Computed values

| compound | space group | system | method | remark | result |
|---|---|---|---|---|---|
| fluorinated monoclinic HfO2(-111), with 18.3 F per nm², after adding 3.1 HF per nm² | - | one impact of a neutral 25 eV Ar atom, impinging normally, impact parameters 1.60 Å (F, 2.5 Å below the top) and 0.76 Å (F, 3.6 Å below the top), slab 0 K, depth below the host's uppermost atom, negative if above | r²SCAN molecular dynamics | the total energy wasn't well conserved; one trajectory, not a mean | kinetic energy of the slab (at 364.4 fs) 6.24 eV; kinetic energy of the slab (at 404.9 fs) 5.95 eV |
| transition state of the gas-phase protolysis Ru(C2H5)Cp(CO)2 + H2O2 → Ru(OOH)Cp(CO)2 + C2H6 | - | step 2 of 2 on the singlet surface | ωB97X-D3(BJ) | - | Ru-C distance (bond that the reaction breaks) 3.81 Å; Ru-C Mayer bond order (bond that the reaction breaks) 0.02; H-O distance (bond that the reaction breaks) 2.83 Å; H-O Mayer bond order (bond that the reaction breaks) 0.00; Ru-O distance (bond that the reaction forms) 2.34 Å; Ru-O Mayer bond order (bond that the reaction forms) 0.25 |
| Al2SbAs | P-4m2, no. 115 | Ge-for-As substitution (Ge_As), ordered phase of the alloy | r²SCAN+rVV10 | - | Bader charge of the Ge atom (defect charge 0) -2.17 e; Bader charge of the Ge atom (defect charge -1) -2.28 e |
| a-C:H with 36 at.% H (modeled as C96H54) | - | reaction C=C + NH3 → C(NH2)-CH of one molecule with one C=C bond, at one 1.35 Å bond picked for a low transition state and for a low product, with the attacked C bonded to 1 H and 2 C, and the double bond's other C to 1 H and 2 C at angles of 118° and 126° to the bond | r²SCAN on r²SCAN+rVV10 geometries | the same calculation in r2SCAN+rVV10 missed its lab check on reaction energies; the glass is a bond-switching model | reaction energy (from the free gas and the empty glass, negative if favourable) -0.80 eV |
| α-cristobalite SiO2(101) surface with 4.9 single silanol groups/nm² | - | reaction O-GaMe2* + MeNH2 → O-GaMe(NHMe)* + CH4 (co-reactant's ligand exchange; following O-H* + GaMe3 → O-GaMe2* + CH4; the grafted Ga is bonded to one O and one OH of the surface), periodic cell with a 1.63 nm² cross section | r²SCAN+rVV10 | charges from the smooth valence density | Bader charge of the reacting O atom at the transition state -1.51 e; Bader charge of the reacting Ga atom at the transition state 1.61 e; Bader charge of the reacting C atom at the transition state -0.50 e; Bader charge of the reacting N atom at the transition state -1.31 e |
| interstitial O in the subsurface region of the Si-terminated C49 TiSi2(021) surface | - | axes a < c < b, the most weakly bound atom of an adsorbed layer of 9.8 O atoms/nm² (8 per cell), with the others left on the surface, most stable site up to 2.37 Å deep | BEEF-vdW on rescaled rev-vdW-DF2 geometries | the same calculation in rev-vdW-DF2 missed its lab check on pure metals; the real surface would probably be partly covered by its own adatoms; the layer reconstructs the surface, and other reconstructions may be lower; a whole plane shifted sideways, so it may depend on the slab's size; metastable, as a structure with another adatom moved lies over 1 eV lower | energy relative to O on the surface 0.66 eV |
| gas-phase dissociation NbCl4(OiPr) → NbCl4 + OiPr | - | - | PBE0-D3(BJ)//ωB97X-D3(BJ) | not checked against measurements | bond dissociation energy at 0 K 3.28 eV |
| amorphous indium gallium zinc oxide with an atomic ratio of In:Ga:Zn = 3:2:1 | - | O atom (of those within 4 Å) whose 1s level changes most at an O vacancy holding two H (charge 0) | HSE06 ΔSCF on r²SCAN geometries | not checked against measurements; a learned potential made the glass; some sites include a lasting rearrangement of the glass | core-level O 1s binding-energy shift (relative to its element's mean in the defect-free film, mean over 8 sites) -0.09 eV; core-level O 1s binding-energy shift (relative to its element's mean in the defect-free film, lowest of 8 sites) -0.89 eV; core-level O 1s binding-energy shift (relative to its element's mean in the defect-free film, highest of 8 sites) 1.03 eV; scatter (1σ) of the core-level O 1s binding-energy shift (over 8 sites) 0.61 eV |
| a-Ga-Zn-O (cation ratio Ga:Zn = 2:1) | - | O atom (bonded to 2 Ga and 1 Zn; 3.41 Å from the defect) at an O vacancy (charge +2; the missing O was bonded to 2 Ga and 1 Zn; nearest metals Zn at 1.7 Å, Ga at 2.2 Å, Ga at 2.6 Å, Ga at 3.1 Å and Zn at 3.1 Å) | LAK on r²SCAN geometries | such values missed their lab check; a learned potential made the glass; includes a lasting rearrangement of the glass | quadrupole coupling C_Q of ¹⁷O 4.95 MHz |
| W | Pm-3n, no. 223 | vacancy-trapped boron, energetically preferred W site, 8 W in the coordination shell of B | DFT (r2SCAN) | - | shortest B-W distance 2.33 Å; distance of B from the nearest ideal W site (a vacated one) 0.93 Å |
| N on Si's site near the interface of pseudomorphic Si0.75Ge0.25 on Si(001) | - | d = 0.3 Å into Si from interface 1, 4 bonded Si neighbours | DFT (r2SCAN) | one site in one model; shallow levels aren't counted | stable charge with the Fermi level at the VBM of Si0.75Ge0.25 0.00 e; stable charge with the Fermi level at the CBM of Si0.75Ge0.25 -1 e |
| Zr | P63/mmc, no. 194 | Y on a lattice site (Y_Zr) | DFT (r2SCAN) | - | magnetic moment of Y 0 μB; relaxation volume 6.5 Å³; shortest Y-Zr distance 3.24 Å |
| amorphous indium gallium zinc oxide with an atomic ratio of In:Ga:Zn = 5:1:6 | - | O atom (bonded to 2 In and 2 Zn; 3.95 Å from the defect) at interstitial H (charge -1; as H on metal; nearest metals In at 1.8 Å, In at 1.9 Å, In at 2.8 Å, Ga at 3.1 Å and In at 3.5 Å) | DFT (r2SCAN) | such values missed their lab check; a learned potential made the glass; usually not the lowest form at this charge; includes a lasting rearrangement of the glass; the sign means little, as η is near 1 | quadrupole coupling C_Q of ¹⁷O 2.55 MHz; field-gradient asymmetry η 0.93 |
| cubic BAs | - | Cr-for-B substitution (Cr_B), M_tot = 2 μ_B at q = +1, M_tot = 3 μ_B at q = 0 | DD-r²SCAN + one-dimensional multiphonon theory with HSE06 coupling | may be a broken-symmetry spin state; from an extrapolated curve; such values missed their lab check badly, and real capture can be far faster | direct multiphonon capture cross-section at 300 K (hole capture at charge 0) 6.6e-15 cm² |
| F-covered Si(110) with one adatom bound to each topmost Si | - | etch step F2(g) → F (on a further Si) + F (on the site's neighbour Si), with the surface's Si-Si parted (the first reaction of F2 near the Si-Si chain bond of (*Si)(*SiF)2SiF), periodic slab with a lateral area of 1.25 nm² | r²SCAN+rVV10 | this method missed its lab check on barriers; a lower path may exist; another bond may react more easily | activation barrier (from the adsorbed state) 0.15 eV; transition-state energy (relative to the separated reactants) -0.01 eV; reverse barrier 7.05 eV; overall barrier (largest rise from any state to a later one) 0.15 eV |
| Ge(100)-(2×1) slab fully I-capped at the dimers, one I per dimer atom | - | etch step (*Ge)2(*GeI)GeI + H(g) → Ge-H-Ge, with the radical bridging the two atoms whose bond has parted (H• breaking the Ge-Ge dimer bond), lateral cell area of 1.28 nm² | r²SCAN+rVV10 | not checked against measurements; other bonds change too; the product isn't quite the equation's | reaction energy (from the separated reactants to the product, at the best site found) -1.28 eV |